First-principles data

crystal  space group  method  result
tetragonal Sr<sub>2</sub>RuO<sub>4</sub> (distrontium ruthenate)  I4<sub>1</sub>/acd, No. 142  DFT-r2SCAN  NN Ru–O separation 1.95 Å; NN Sr–O separation 2.46 Å
C22H16Cl4CuS18  P-1  r²SCAN+rVV10  NN C–H separation 1.08 Å; shortest C–C distance 1.34 Å; NN C–S separation 1.66 Å; NN Cu–Cl separation 2.27 Å